## cleavage of the Nb–O bond by H3PO4 in water for the NbO(OH)2-ONbO(OH)2 cluster model of Nb2O5, 3 additional explicit waters, etchant concentration 1 mol/L, via initial coordination of the entering group to the metal
ωB97M-V/SMD//B3LYP-D4 results
remark: this method missed its lab check; includes the metal's uptake of water; the metal may hold too few waters; forms with a further bridge, which can be much lower, were left out
Gibbs free energy of the reactant complex relative to the separated reactants at 25 °C: 9.5 kJ/mol
Gibbs free energy of the first transition state (Nb-O bond formation) relative to the separated reactants at 25 °C: 13.7 kJ/mol
free energy of intermediate 1 (bond not yet cleaved, new ligand other than water bound to the metal) at 25 °C with respect to the separated reactants: -6.4 kJ/mol
second-intermediate free energy referenced to the free reactants (bond not yet broken, entering group other than water bonded to the metal, 25 °C): -47.1 kJ/mol
TS3 Gibbs energy vs. free reactants (2 H transfers, 25 °C): -25.0 kJ/mol
free-energy change from the separated reactants to the third intermediate at 25 °C (scissile bond intact, incoming non-water group coordinated to the metal): -30.0 kJ/mol